Within HSE06, C12H24MnN10O8 in No. 2 is found to have a computed Eg^dir of 3.59 eV.